Q: What does PBEsol give for hexagonal Zn3Zr (space group No. 194)?
A: The resistivity from phonons at 300 K (in the basal plane) is 31.84 μΩ cm, the resistivity from phonons at 300 K (along c) is 34.45 μΩ cm, the electron-phonon coupling constant λ is 0.429 and the electrons' mean free path at 300 K is 5.317 nm.

Task: estimate the PBEsol result for Sr2Rh3Zn (space group R-3m) (on the lattice of La2Rh3Zn).
Answer: resistivity from phonons at 300 K (in the basal plane) 37.85 μΩ cm, resistivity from phonons at 300 K (along c) 115.1 μΩ cm, electron-phonon coupling constant λ 0.396 and electrons' mean free path at 300 K 5.884 nm

Task: estimate the r2SCAN result for hexagonal CuNiLaSi (space group No. 187) (at the lattice parameters of SrNiCuSi).
Answer: resistivity from phonons at 300 K (in the basal plane) 41.65 μΩ cm, resistivity from phonons at 300 K (along c) 183.3 μΩ cm, electron-phonon coupling constant λ 0.925 and electrons' mean free path at 300 K 3.033 nm

Q: What does r2SCAN give for tetragonal Mo5Nb2Ta (space group No. 139)?
A: The resistivity from phonons at 300 K (in the basal plane) is 4.667 μΩ cm, the resistivity from phonons at 300 K (along c) is 4.713 μΩ cm, the electron-phonon coupling constant λ is 0.259 and the electrons' mean free path at 300 K is 17.74 nm.

Task: estimate the PBEsol result for bcc V (-0.75% uniaxial strain parallel to [111]).
Answer: resistivity from phonons at 300 K (in the basal plane) 24.37 μΩ cm, resistivity from phonons at 300 K (along c) 24.38 μΩ cm, electron-phonon coupling constant λ 1.618 and electrons' mean free path at 300 K 1.583 nm
As measured, unstrained V (Im-3m) has a resistivity of 20 μΩ cm (293 K) and an electron–phonon coupling constant of 0.6 (empirical, from tunnelling, Tc and specific heat).

Q: What does r2SCAN give for Ca2PtN2 (space group I4/mmm)?
A: The resistivity from phonons at 300 K (in the basal plane) is 62.10 μΩ cm, the resistivity from phonons at 300 K (along c) is 17.48 μΩ cm, the electron-phonon coupling constant λ is 0.240 and the electrons' mean free path at 300 K is 5.708 nm.

Task: estimate the r2SCAN result for TiNbMo6 (space group P4/mmm).
Answer: resistivity from phonons at 300 K (in the basal plane) 6.323 μΩ cm, resistivity from phonons at 300 K (along c) 6.214 μΩ cm, electron-phonon coupling constant λ 0.309 and electrons' mean free path at 300 K 12.95 nm

Q: What does PBEsol give for hexagonal SnCuZr (space group No. 187) (at the lattice parameters of ZrCuGa)?
A: The resistivity from phonons at 300 K (in the basal plane) is 96.72 μΩ cm, the resistivity from phonons at 300 K (along c) is 94.80 μΩ cm, the electron-phonon coupling constant λ is 0.569 and the electrons' mean free path at 300 K is 4.466 nm.